| compound | space group | system | method | remark | substitution energy E_sub [eV] |
|---|---|---|---|---|---|
| monoclinic EuLaI4 | C2/c | Hf replacing Eu (Hf_Eu), substitution level 1/4 | HSE | doubtful: it includes the strain energy of another functional's geometry | 4.98 |
| tetragonal Ag4Zn5 | I4/mmm | Au replacing Zn (Au_Zn) (next to 4 Ag and 8 Zn), substitution level 1/15 | PET-OMat-S (machine-learned potential) | - | -0.37 |
| triclinic Nb2W2S5Se3 | P1 | Sb replacing Se (Sb_Se) (site 3 of 3), substitution level 1/6 | r2SCAN+rVV10 | - | 2.25 |
| Si2GeSn | Fmm2 | B substituting for Si, 1 in 16 | r2SCAN+rVV10 | doubtful | 0.77 |